DFT results

According to TASK, orthorhombic GaSiP (Imm2, orthorhombic) has a calculated TASK lowest direct band gap minus fundamental band gap of 0.53 eV. According to TASK, TiOF2 (P4/mmm) has a calculated TASK lowest direct band gap minus fundamental band gap of 0.00 eV. According to TASK, orthorhombic AgCd2AlSe4 (Pmn21, orthorhombic) has a calculated TASK lowest direct band gap minus fundamental band gap of 0.00 eV. At the TASK level, spinel ZnCo2S4 shows a calculated TASK lowest direct band gap minus fundamental band gap of 0.14 eV. According to TASK, orthorhombic K2BaCdP2 (Pmc21, orthorhombic) has a calculated TASK lowest direct band gap minus fundamental band gap of 0.02 eV. According to TASK, tetragonal CuAl3As2Se2 (P-4m2, tetragonal) has a calculated TASK lowest direct band gap minus fundamental band gap of 0.00 eV. At the TASK level, cubic ordered Ga0.25Al0.75P (P-43m, cubic) shows a calculated TASK lowest direct band gap minus fundamental band gap of 0.00 eV. At the TASK level, tetragonal RbAg2PO4 (I-42m, tetragonal) shows a calculated TASK lowest direct band gap minus fundamental band gap of 0.81 eV. According to TASK, monoclinic BaPd2S4 (P21/m, monoclinic) has a calculated TASK lowest direct band gap minus fundamental band gap of 0.13 eV. According to TASK, cubic AgSc5S8 (F-43m, cubic) has a calculated TASK lowest direct band gap minus fundamental band gap of 0.00 eV. According to TASK, monoclinic Ca2UO5 (dicalcium uranate) (P21/c, monoclinic) has a calculated TASK lowest direct band gap minus fundamental band gap of 0.03 eV. At the TASK level, tetragonal CdIn2SiAs4 (I-42m, tetragonal) shows a calculated TASK lowest direct band gap minus fundamental band gap of 0.00 eV. According to TASK, ZnTe (F-43m) has a calculated TASK lowest direct band gap minus fundamental band gap of 0.00 eV. At the TASK level, rhombohedral ordered Ba0.75Ca0.25O (R-3c, rhombohedral) shows a calculated TASK lowest direct band gap minus fundamental band gap of 0.00 eV. At the TASK level, tetragonal SrCu2S2 (I41/amd, tetragonal) shows a calculated TASK lowest direct band gap minus fundamental band gap of 0.00 eV. At the TASK level, Mg2GaPN4 (Pmn21) shows a calculated TASK lowest direct band gap minus fundamental band gap of 0.00 eV.